[SevenNet-l3i5 (machine-learned potential)] Ti₂ZrHfN₄ (Pmmm), (100)-plane biaxial strain: +2.4%, cell clamped out of plane: energy relative to the unstrained cell = 23.11 meV/atom, mean in-plane stress, positive in tension = 13.45 GPa
[GFN1-xTB (tight binding)] MoWS₂Se₂ (P6̄m2), (0001)-plane biaxial strain: -0.5% (remark: doubtful: it relaxed to a cell whose proportions differ from the given one's by over 8%): energy relative to the unstrained cell = 0.573 meV/atom, mean in-plane stress, positive in tension = -0.995 GPa
[PET-OMat-S (machine-learned potential)] NbHf₄CrN₆ (P3̄m1), +2.4% uniaxial deformation along [0001], cell otherwise fixed: energy relative to the unstrained cell = 6.611 meV/atom, uniaxial stress, positive in tension = 7.845 GPa
[vdW-DF2] O3-CoNaO₂, +2.4% uniaxial deformation along [11̄00], cell otherwise fixed: energy relative to the unstrained cell = 5.106 meV/atom, uniaxial stress, positive in tension = 6.445 GPa
[Stillinger-Weber (force field)] WMoS₄, 2D form, in-plane uniaxial ε = +4.5%, ⊥ shortest lattice translation: energy relative to the unstrained cell = 18.45 meV/atom, uniaxial stress, positive in tension = 4.546 N/m
[PET-OMat-S (machine-learned potential)] GeCSi₆ (R3), (0001)-plane biaxial strain: -3%: energy relative to the unstrained cell = 14.70 meV/atom, mean in-plane stress, positive in tension = -4.064 GPa
[Tersoff (force field)] GeSi₃ (R3m), (0001)-plane biaxial strain: -2.4%: energy relative to the unstrained cell = 15.94 meV/atom, mean in-plane stress, positive in tension = -5.292 GPa
[rigid-ion Morse (force field)] Ba2TiSnO6 (P4/mmm), -0.8% biaxial strain in the (100) plane: energy relative to the unstrained cell = 1.445 meV/atom, mean in-plane stress, positive in tension = -2.185 GPa